Computed values

ZnBe<sub>3</sub>Se<sub>4</sub> (space group No. 215) | DFT-r2SCAN | highest linear electro-optical (Pockels) coefficient: 0.33 pm/V | (n³r)_max: 4.62 pm/V | largest electro-optic n³r normalised to the permittivity along the field: 0.57 pm/V
Li<sub>4</sub>Al<sub>3</sub>Si<sub>3</sub>O<sub>12</sub>Cl (space group No. 218) | DFT-r2SCAN | highest linear electro-optical (Pockels) coefficient: 0.14 pm/V | (n³r)_max: 0.51 pm/V | largest electro-optic n³r normalised to the permittivity along the field: 0.10 pm/V
Al<sub>2</sub>AsP (space group No. 122) | DFT-r2SCAN | highest linear electro-optical (Pockels) coefficient: 1.03 pm/V | (n³r)_max: 22.5 pm/V | largest electro-optic n³r normalised to the permittivity along the field: 2.28 pm/V